Computed values

* monoclinic BaIn3Sn2 (space group C2/m): r2SCAN+rVV10 modulus of rigidity 20 GPa, elastic modulus 51 GPa
* rhombohedral La3InS6 (space group R-3): r2SCAN+rVV10 modulus of rigidity 16 GPa, elastic modulus 44 GPa
* orthorhombic K2TbCl5 (space group Pnma): r2SCAN modulus of rigidity 13 GPa, elastic modulus 32 GPa
* tetragonal Ni14GaSn (space group P4/mmm): r2SCAN modulus of rigidity 89 GPa, elastic modulus 232 GPa